{"formula": "Y8NiGa2", "sg": "C2/m, no. 12", "xc": "r²SCAN", "minimum yttrium–nickel bond distance d_min [Å]": 2.87, "minimum yttrium–gallium bond distance d_min [Å]": 2.98}
{"formula": "Sc5Ir3", "sg": "C2/m, no. 12", "xc": "r²SCAN", "minimum scandium–iridium bond distance d_min [Å]": 2.69}
{"formula": "Nb4GeSiC2", "sg": "P-6m2, no. 187", "xc": "r²SCAN", "minimum niobium–carbon bond distance d_min [Å]": 2.21, "minimum niobium–silicon bond distance d_min [Å]": 2.65, "minimum niobium–germanium bond distance d_min [Å]": 2.71}
{"formula": "Li3LaU2Se6", "sg": "C2/m, no. 12", "xc": "r²SCAN", "minimum lithium–selenium bond distance d_min [Å]": 2.83, "minimum uranium–selenium bond distance d_min [Å]": 2.94, "minimum lanthanum–selenium bond distance d_min [Å]": 3.00}
{"formula": "Zr4InGeC2", "sg": "P-6m2", "xc": "r²SCAN", "minimum zirconium–carbon bond distance d_min [Å]": 2.30, "minimum zirconium–germanium bond distance d_min [Å]": 2.90, "minimum zirconium–indium bond distance d_min [Å]": 3.17}
{"formula": "Sr3Ca5Mn4Fe4O24", "sg": "Cm", "xc": "r²SCAN+U", "minimum iron–oxygen bond distance d_min [Å]": 1.86, "minimum manganese–oxygen bond distance d_min [Å]": 1.88, "minimum calcium–oxygen bond distance d_min [Å]": 2.36, "minimum strontium–oxygen bond distance d_min [Å]": 2.47}
{"formula": "Co14IrPt", "sg": "P4/mmm, no. 123", "xc": "r²SCAN", "shortest Co–Co distance [Å]": 2.47, "minimum cobalt–iridium bond distance d_min [Å]": 2.54, "minimum cobalt–platinum bond distance d_min [Å]": 2.54}
{"formula": "Y10In3As3", "sg": "P-62m", "xc": "r²SCAN", "minimum yttrium–arsenic bond distance d_min [Å]": 2.96, "minimum yttrium–indium bond distance d_min [Å]": 3.02}
{"formula": "CaAg2HfF8", "sg": "Pmmm, no. 47", "xc": "r²SCAN", "minimum hafnium–fluorine bond distance d_min [Å]": 2.06, "minimum calcium–fluorine bond distance d_min [Å]": 2.29, "minimum silver–fluorine bond distance d_min [Å]": 2.40}
{"formula": "Cs2KUF8", "sg": "I-4m2, no. 119", "xc": "r²SCAN+U", "minimum uranium–fluorine bond distance d_min [Å]": 2.20, "minimum potassium–fluorine bond distance d_min [Å]": 2.85, "minimum cesium–fluorine bond distance d_min [Å]": 2.92}
{"formula": "Zr2RhAs", "sg": "P21/m, no. 11", "xc": "r²SCAN", "minimum rhodium–arsenic bond distance d_min [Å]": 2.61, "minimum zirconium–rhodium bond distance d_min [Å]": 2.71, "minimum zirconium–arsenic bond distance d_min [Å]": 2.75}
{"formula": "Ca5Sn2N6", "sg": "C2/m, no. 12", "xc": "r²SCAN", "minimum tin–nitrogen bond distance d_min [Å]": 2.04, "minimum calcium–nitrogen bond distance d_min [Å]": 2.28}
{"formula": "TbIrSi3", "sg": "I4mm", "xc": "r²SCAN", "minimum iridium–silicon bond distance d_min [Å]": 2.32, "minimum terbium–silicon bond distance d_min [Å]": 3.06}
{"formula": "Cd3(SeO3)2(SeO4)", "sg": "P21", "xc": "r²SCAN", "minimum selenium–oxygen bond distance d_min [Å]": 1.64, "minimum cadmium–oxygen bond distance d_min [Å]": 2.16}
{"formula": "Sc5Te", "sg": "Cm", "xc": "r²SCAN", "minimum scandium–tellurium bond distance d_min [Å]": 3.04, "shortest Sc–Sc distance [Å]": 3.07}
{"formula": "YPt3Si", "sg": "I4mm", "xc": "r²SCAN", "minimum platinum–silicon bond distance d_min [Å]": 2.26, "minimum yttrium–platinum bond distance d_min [Å]": 2.97}
{"formula": "MnRu4Ga3", "sg": "I4/mmm, no. 139", "xc": "r²SCAN", "minimum manganese–ruthenium bond distance d_min [Å]": 2.59, "minimum ruthenium–gallium bond distance d_min [Å]": 2.59}
{"formula": "Rb2ZnSbH", "sg": "P21/m, no. 11", "xc": "r²SCAN+rVV10", "minimum zinc–hydrogen bond distance d_min [Å]": 1.68, "minimum zinc–antimony bond distance d_min [Å]": 2.61, "minimum rubidium–hydrogen bond distance d_min [Å]": 2.95}
{"formula": "Ba2NiCuAs2", "sg": "P-6m2, no. 187", "xc": "r²SCAN", "minimum copper–arsenic bond distance d_min [Å]": 2.44, "minimum nickel–arsenic bond distance d_min [Å]": 2.44, "minimum barium–nickel bond distance d_min [Å]": 3.37}
{"formula": "BaAgIn3", "sg": "I4mm, no. 107", "xc": "r²SCAN", "minimum silver–indium bond distance d_min [Å]": 2.77, "minimum barium–indium bond distance d_min [Å]": 3.65}
{"formula": "TlHoSe2", "sg": "R-3m, no. 166", "xc": "r²SCAN+rVV10", "minimum holmium–selenium bond distance d_min [Å]": 2.85, "minimum thallium–selenium bond distance d_min [Å]": 3.28}
{"formula": "CrMnP2", "sg": "Pmn21, no. 31", "xc": "r²SCAN", "minimum manganese–phosphorus bond distance d_min [Å]": 2.36, "minimum chromium–phosphorus bond distance d_min [Å]": 2.39}
{"formula": "ScNb2Al", "sg": "P4/mmm", "xc": "r²SCAN", "shortest Nb–Nb distance [Å]": 2.84, "minimum scandium–aluminum bond distance d_min [Å]": 2.84}
{"formula": "Fr6SnBr8", "sg": "R-3, no. 148", "xc": "r²SCAN+rVV10", "minimum tin–bromine bond distance d_min [Å]": 3.00, "minimum francium–bromine bond distance d_min [Å]": 3.64}
{"formula": "Sc4Ni2RhAu", "sg": "R-3m", "xc": "r²SCAN", "minimum scandium–nickel bond distance d_min [Å]": 2.68, "minimum scandium–rhodium bond distance d_min [Å]": 2.72, "minimum scandium–gold bond distance d_min [Å]": 2.83}
{"formula": "beta-AgCuPO4", "xc": "r²SCAN+U", "minimum phosphorus–oxygen bond distance d_min [Å]": 1.53, "minimum copper–oxygen bond distance d_min [Å]": 1.92, "minimum silver–oxygen bond distance d_min [Å]": 2.33}
{"formula": "YPd5Al7", "sg": "Imm2", "xc": "r²SCAN", "minimum palladium–aluminum bond distance d_min [Å]": 2.49, "shortest Al–Al distance [Å]": 2.61, "minimum yttrium–aluminum bond distance d_min [Å]": 2.96}
{"formula": "Mg3Cu8Sn", "sg": "R3m, no. 160", "xc": "r²SCAN", "shortest Cu–Cu distance [Å]": 2.45, "minimum magnesium–copper bond distance d_min [Å]": 2.86, "minimum copper–tin bond distance d_min [Å]": 2.89}
{"formula": "Mn2FeRh3", "sg": "P4/mmm, no. 123", "xc": "r²SCAN", "minimum iron–rhodium bond distance d_min [Å]": 2.58, "minimum manganese–rhodium bond distance d_min [Å]": 2.61}
{"formula": "Ta4Nb2W5", "sg": "P-1", "xc": "r²SCAN", "minimum tantalum–tungsten bond distance d_min [Å]": 2.74, "shortest W–W distance [Å]": 2.76, "minimum niobium–tungsten bond distance d_min [Å]": 2.77}
{"formula": "TlGdZnSe3", "sg": "Cmcm", "xc": "r²SCAN+rVV10", "minimum zinc–selenium bond distance d_min [Å]": 2.43, "minimum gadolinium–selenium bond distance d_min [Å]": 2.88, "minimum thallium–selenium bond distance d_min [Å]": 3.34}
{"formula": "RaSrHfSnO6", "sg": "F-43m, no. 216", "xc": "r²SCAN", "minimum tin–oxygen bond distance d_min [Å]": 2.07, "minimum hafnium–oxygen bond distance d_min [Å]": 2.08, "minimum radium–oxygen bond distance d_min [Å]": 2.93, "minimum strontium–oxygen bond distance d_min [Å]": 2.93}